Computed values

crystal, symmetry, case, functional, remark, result
ScCu3Se3, No. 148, +1.5% biaxial strain in the (0001) plane, r2SCAN meta-GGA, -, strain normal to the (0001) plane -0.982 %
Fe3Al3Te4O4, No. 160, -, DFT (PBE), -, volume 18.0 Å³/atom
WTa5N6, No. 12, -, DFT-LDA, doubtful: it includes the strain energy of another functional's geometry, formation energy -1.23 eV/atom
TiPtPd2Si4, No. 6, -, DFT (PBE), -, density of states within about 0.2 eV of the Fermi level 0.530 states/eV per atom